Computed values

[MS1] LaYGeSe in R3m, rhombohedral: near-Fermi-level density of states (DOS, window half-width ≈ 0.2 eV) = 0.212 states/eV per atom, average electron speed at the Fermi level = 3.860 10⁵ m/s